Formula; Case; Method; Remark; Result
Rh(111) surface carrying 5.4 adsorbed sulfur atoms per nm², with no termination before adsorption; reaction S(g) → S(surface), simulation cell with a 0.75 nm² cross-section parallel to the surface; r²SCAN+rVV10; "this method missed its lab check; r2SCAN+rVV10's magnetism here may be an artefact"; ΔE_r averaged over coverage from 0 to this value -5.67 eV
I-adsorbed Ge(100) (θ = 6.3 I/nm², clean starting surface: p(2×2), buckled dimers); reaction 1/2 I2(g) → I(surface), simulation cell with a 1.28 nm² cross-section parallel to the surface; HSE06//r²SCAN+rVV10; r2SCAN+rVV10 missed its lab check on metals; "ΔE_r averaged over coverage from 0 to this value -1.33 eV; mean reaction energy between 4.7 nm⁻² and this coverage -1.11 eV"
Au(100) surface carrying 11.9 adsorbed chlorine atoms per nm², with no termination before adsorption; reaction HCl(g) → Cl(surface) + 1/2 H2(g), simulation cell with a 1.34 nm² cross-section parallel to the surface; RPBE//r²SCAN+rVV10; "r2SCAN+rVV10 missed its lab check; a rebuilt layer, which a real surface needn't reach"; ΔE_r averaged over coverage from 0 to this value 0.43 eV
H-terminated 4H-SiC(000-1) (one H per top C) with 12.2 H per nm² replaced by Cl; reaction H(surface) + HCl(g) → Cl(surface) + H2(g), simulation cell with a 0.98 nm² cross-section parallel to the surface; r²SCAN+rVV10; "this method missed its lab check on metals; a rebuilt layer, which a real surface needn't reach; on the hexagonally stacked one of this polytype's two terraces"; "ΔE_r averaged over coverage from 0 to this value 0.73 eV; mean reaction energy between 9.2 nm⁻² and this coverage 0.06 eV"
Cl-substituted rutile GeO2(110) (initially bare, 2.8 O/nm² replaced, 2 Cl per O); reaction O(surface) + Cl2(g) → 2 Cl(surface) + 1/2 O2(g), simulation cell with a 1.07 nm² cross-section parallel to the surface; HSE06//r²SCAN+rVV10; "not checked against measurements; sensitive to the slab's thickness"; ΔE_r averaged over coverage from 0 to this value -0.11 eV